Simulation summary

FeZr₆Cl₁₄ [Cmce, no. 64] / r2SCAN+rVV10 / Fe 3d orbital occupancy per atom: 6.8 / iron 3d band centre (filled states only, valence band top at zero): -1.71 eV / Zr 4d orbital occupancy per atom: 2.7 / Cl 3p orbital occupancy per atom: 5.4 / chlorine 3p band centre (filled states only, valence band top at zero): -4.28 eV
Tb₂Ni₁₂As₇ [P6̄, no. 174] / DFT-r2SCAN / As 4p orbital occupancy per atom: 3.8 / DOS-weighted average of E − EF over occupied As 4p states: -5.02 eV
VWMo [C2/m, no. 12] / DFT-r2SCAN / V 3d orbital occupancy per atom: 3.9 / DOS-weighted average of E − EF over occupied V 3d states: -1.72 eV / W 5d orbital occupancy per atom: 5.0 / DOS-weighted average of E − EF over occupied W 5d states: -2.57 eV / Mo 4d orbital occupancy per atom: 5.3 / DOS-weighted average of E − EF over occupied Mo 4d states: -2.50 eV
BiMoO₄ [Pnc2, no. 30] / r2SCAN+U / Bi 6s orbital occupancy per atom: 1.8 / bismuth 6s band centre (filled states only, valence band top at zero): -9.28 eV / Bi 6p orbital occupancy per atom: 1.2 / bismuth 6p band centre (filled states only, valence band top at zero): -5.48 eV / Mo 4d orbital occupancy per atom: 3.5 / molybdenum 4d band centre (filled states only, valence band top at zero): -5.01 eV
Rh₅IrPd₂ [I4/mmm, no. 139] / DFT-r2SCAN / Rh 4d orbital occupancy per atom: 8.1 / DOS-weighted average of E − EF over occupied Rh 4d states: -3.02 eV / Ir 5d orbital occupancy per atom: 7.7 / DOS-weighted average of E − EF over occupied Ir 5d states: -3.82 eV / Pd 4d orbital occupancy per atom: 9.2 / DOS-weighted average of E − EF over occupied Pd 4d states: -3.11 eV
TlPuO(AsO4) [C2/c] / r2SCAN+U / Tl 6s orbital occupancy per atom: 1.8 / thallium 6s band centre (filled states only, valence band top at zero): -2.87 eV / Tl 6p orbital occupancy per atom: 0.5 / thallium 6p band centre (filled states only, valence band top at zero): -3.13 eV / Pu 6d orbital occupancy per atom: 1.4 / plutonium 6d band centre (filled states only, valence band top at zero): -4.06 eV
C₁₁H₁₄N₂O₇S [P2₁, no. 4] / r2SCAN+rVV10 / N 2p orbital occupancy per atom: 3.6 / nitrogen 2p band centre (filled states only, valence band top at zero): -5.87 eV / S 3p orbital occupancy per atom: 1.7 / sulfur 3p band centre (filled states only, valence band top at zero): -6.80 eV
indium(I) selenide (In₂Se) [C2/m, no. 12] / r2SCAN+rVV10 / In 5s orbital occupancy per atom: 1.3 / DOS-weighted average of E − EF over occupied In 5s states: -5.08 eV / In 5p orbital occupancy per atom: 1.6 / Se 4p orbital occupancy per atom: 4.4 / DOS-weighted average of E − EF over occupied Se 4p states: -3.70 eV
YbGa₂Ge₃ [Cmc2₁, no. 36] / DFT-r2SCAN / Yb 5d orbital occupancy per atom: 1.7 / DOS-weighted average of E − EF over occupied Yb 5d states: -4.92 eV / Yb 4f orbital occupancy per atom: 13.8 / DOS-weighted average of E − EF over occupied Yb 4f states: -0.33 eV / Ga 4s orbital occupancy per atom: 1.0 / DOS-weighted average of E − EF over occupied Ga 4s states: -7.33 eV
SrGeWO₆ [P312, no. 149] / DFT-r2SCAN / O 2p orbital occupancy per atom: 5.0 / oxygen 2p band centre (filled states only, valence band top at zero): -1.90 eV
3R-TaS2 [R3m] / r2SCAN+rVV10 / Ta 5d orbital occupancy per atom: 3.8 / S 3p orbital occupancy per atom: 4.4 / sulfur 3p band centre (filled states only, valence band top at zero): -3.21 eV
CuGaF₆ [R3̄, no. 148] / DFT-r2SCAN / F 2p orbital occupancy per atom: 5.6 / fluorine 2p band centre (filled states only, valence band top at zero): -1.78 eV
LaMg3P3 [R-3] / DFT-r2SCAN / La 5d orbital occupancy per atom: 1.9 / La 4f orbital occupancy per atom: 0.2 / lanthanum 4f band centre (filled states only, valence band top at zero): -1.07 eV / P 3p orbital occupancy per atom: 4.7 / phosphorus 3p band centre (filled states only, valence band top at zero): -1.69 eV
ScNi₂Ge₂Si [I4/mmm, no. 139] / DFT-r2SCAN / Sc 3d orbital occupancy per atom: 1.9 / DOS-weighted average of E − EF over occupied Sc 3d states: -2.18 eV / Ni 3d orbital occupancy per atom: 8.9 / DOS-weighted average of E − EF over occupied Ni 3d states: -2.54 eV / Ge 4s orbital occupancy per atom: 1.4 / DOS-weighted average of E − EF over occupied Ge 4s states: -9.18 eV
Ba₂Pd₃In₆ [P6̄2m, no. 189] / DFT-r2SCAN / In 5p orbital occupancy per atom: 2.1 / DOS-weighted average of E − EF over occupied In 5p states: -2.68 eV
CdIrAsO₆ [P3̄1c, no. 163] / DFT-r2SCAN / Cd 4d orbital occupancy per atom: 9.9 / DOS-weighted average of E − EF over occupied Cd 4d states: -7.35 eV / Ir 5d orbital occupancy per atom: 6.4 / DOS-weighted average of E − EF over occupied Ir 5d states: -4.38 eV / As 4s orbital occupancy per atom: 0.7 / DOS-weighted average of E − EF over occupied As 4s states: -10.33 eV
MnPtCuGa [F4̄3m, no. 216] / DFT-r2SCAN / Ga 4s orbital occupancy per atom: 1.3 / DOS-weighted average of E − EF over occupied Ga 4s states: -7.58 eV / Ga 4p orbital occupancy per atom: 2.8 / DOS-weighted average of E − EF over occupied Ga 4p states: -4.09 eV
Rb₃Tl₂AgCl₆ [C2/m, no. 12] / r2SCAN+rVV10 / Rb 4p orbital occupancy per atom: 6.0 / rubidium 4p band centre (filled states only, valence band top at zero): -9.45 eV / Tl 6s orbital occupancy per atom: 1.9 / thallium 6s band centre (filled states only, valence band top at zero): -3.11 eV / Tl 6p orbital occupancy per atom: 0.8 / Ag 4d orbital occupancy per atom: 10
indium bismuthide (InBi) [F4̄3m, no. 216] / r2SCAN+rVV10 / In 5s orbital occupancy per atom: 1.2 / DOS-weighted average of E − EF over occupied In 5s states: -5.61 eV / In 5p orbital occupancy per atom: 1.8 / Bi 6s orbital occupancy per atom: 1.6 / DOS-weighted average of E − EF over occupied Bi 6s states: -11.01 eV / Bi 6p orbital occupancy per atom: 3.4
Lu₅Si₃C [P6₃/mcm, no. 193] / DFT-r2SCAN / Lu 5d orbital occupancy per atom: 2.1 / Lu 4f orbital occupancy per atom: 14 / DOS-weighted average of E − EF over occupied Lu 4f states: -4.46 eV / Si 3p orbital occupancy per atom: 3.1 / DOS-weighted average of E − EF over occupied Si 3p states: -2.11 eV / C 2p orbital occupancy per atom: 3.3
Rb₃BiCl₆ [P2₁/c, no. 14] / r2SCAN+rVV10 / Rb 4p orbital occupancy per atom: 6.0 / rubidium 4p band centre (filled states only, valence band top at zero): -8.84 eV / Bi 6s orbital occupancy per atom: 2.0 / bismuth 6s band centre (filled states only, valence band top at zero): -8.56 eV / Bi 6p orbital occupancy per atom: 1.8 / Cl 3p orbital occupancy per atom: 5.6
Ba₄Bi₃O₁₀ [I4/mmm, no. 139] / DFT-r2SCAN / Ba 5p orbital occupancy per atom: 5.9 / DOS-weighted average of E − EF over occupied Ba 5p states: -12.87 eV / Bi 6s orbital occupancy per atom: 1.4 / DOS-weighted average of E − EF over occupied Bi 6s states: -9.07 eV / Bi 6p orbital occupancy per atom: 1.2 / DOS-weighted average of E − EF over occupied Bi 6p states: -5.27 eV
C₁₃H₁₆N₆O [P1̄, no. 2] / r2SCAN+rVV10 / N 2p orbital occupancy per atom: 3.7 / nitrogen 2p band centre (filled states only, valence band top at zero): -5.06 eV
Sc₂ZrPd₄Ge₄ [Immm, no. 71] / DFT-r2SCAN / Ge 4s orbital occupancy per atom: 1.4 / DOS-weighted average of E − EF over occupied Ge 4s states: -9.25 eV / Ge 4p orbital occupancy per atom: 3.1 / DOS-weighted average of E − EF over occupied Ge 4p states: -3.35 eV
La₂YAg₂ [P4/mbm, no. 127] / DFT-r2SCAN / La 5d orbital occupancy per atom: 2.4 / DOS-weighted average of E − EF over occupied La 5d states: -1.42 eV / La 4f orbital occupancy per atom: 0.1 / DOS-weighted average of E − EF over occupied La 4f states: -1.35 eV / Y 4d orbital occupancy per atom: 1.8 / DOS-weighted average of E − EF over occupied Y 4d states: -0.98 eV
La2Ni3 [Cmcm] / DFT-r2SCAN / La 5d orbital occupancy per atom: 2.3 / DOS-weighted average of E − EF over occupied La 5d states: -2.24 eV / La 4f orbital occupancy per atom: 0.2 / DOS-weighted average of E − EF over occupied La 4f states: -1.74 eV / Ni 3d orbital occupancy per atom: 8.9 / DOS-weighted average of E − EF over occupied Ni 3d states: -1.94 eV
Ta₄FeZn [P4/mcc, no. 124] / DFT-r2SCAN / Ta 5d orbital occupancy per atom: 4.1 / DOS-weighted average of E − EF over occupied Ta 5d states: -1.96 eV / Fe 3d orbital occupancy per atom: 6.7 / DOS-weighted average of E − EF over occupied Fe 3d states: -2.52 eV / Zn 3d orbital occupancy per atom: 9.9 / DOS-weighted average of E − EF over occupied Zn 3d states: -7.39 eV
NaCuZn2Cl6 [C2/c] / r2SCAN+rVV10 / Cu 3d orbital occupancy per atom: 9.8 / copper 3d band centre (filled states only, valence band top at zero): -0.52 eV / Zn 3d orbital occupancy per atom: 10 / zinc 3d band centre (filled states only, valence band top at zero): -7.27 eV / Cl 3p orbital occupancy per atom: 5.7 / chlorine 3p band centre (filled states only, valence band top at zero): -3.96 eV
Ba2ZnIn3 [Cm] / DFT-r2SCAN / Ba 5p orbital occupancy per atom: 6.0 / DOS-weighted average of E − EF over occupied Ba 5p states: -13.87 eV / Zn 3d orbital occupancy per atom: 10 / DOS-weighted average of E − EF over occupied Zn 3d states: -7.03 eV / In 5s orbital occupancy per atom: 1.4 / DOS-weighted average of E − EF over occupied In 5s states: -5.23 eV
CsGeBr₂F [Cm, no. 8] / r2SCAN+rVV10 / Br 4p orbital occupancy per atom: 5.5 / bromine 4p band centre (filled states only, valence band top at zero): -2.76 eV / F 2p orbital occupancy per atom: 5.6 / fluorine 2p band centre (filled states only, valence band top at zero): -5.03 eV
Y₂Ag₂In₃ [C2/m, no. 12] / DFT-r2SCAN / In 5p orbital occupancy per atom: 2.4 / DOS-weighted average of E − EF over occupied In 5p states: -2.77 eV
Ti₆FeSb₂ [P6̄2m, no. 189] / DFT-r2SCAN / Sb 5p orbital occupancy per atom: 3.8 / DOS-weighted average of E − EF over occupied Sb 5p states: -3.87 eV